Computed values

1. KNaTaNbO6 (space group R3m): GGA-PBE (remark: doubtful: the cell and its end members may not have kept one structure) alloy formation enthalpy from the R3m parent compounds K2TaNbO6 and Na2TaNbO6 2.946 meV per atom